DFT results

r2SCAN gives Nb3Al3C (space group Fd-3m) a field gradient Vzz (Nb) of -13.7 ×10²¹ V/m², a field gradient's asymmetry (Nb) of 0.04, a quadrupole coupling size (Nb) of 106 MHz, a highest NQR line (Nb) of 17.6 MHz, a field gradient Vzz (C) of -0.25 ×10²¹ V/m² and a field gradient's asymmetry (C) of 0.00.
r2SCAN gives Mg2MoCo5B2 (space group P4/mbm) a field gradient Vzz (Mg) of -0.21 ×10²¹ V/m², a field gradient's asymmetry (Mg) of 0.85, a quadrupole coupling size (Mg) of 1.01 MHz, a highest NQR line (Mg) of 0.274 MHz, a field gradient Vzz (Mo) of -6.02 ×10²¹ V/m² and a field gradient's asymmetry (Mo) of 0.00.
r2SCAN predicts that RbNi2Se3 (space group R-3m, rhombohedral) has a field gradient Vzz (Rb) of -2.81 ×10²¹ V/m², a field gradient's asymmetry (Rb) of 0.00, a quadrupole coupling size (Rb) of 9.08 MHz, a highest NQR line (Rb) of 4.54 MHz, a field gradient Vzz (Se) of -7.66 ×10²¹ V/m² and a field gradient's asymmetry (Se) of 0.63.
r2SCAN predicts that LaMg9Pt2 (space group I41/amd, tetragonal) has a field gradient Vzz (La) of -2.80 ×10²¹ V/m², a field gradient's asymmetry (La) of 0.00, a quadrupole coupling size (La) of 13.9 MHz and a highest NQR line (La) of 2.99 MHz.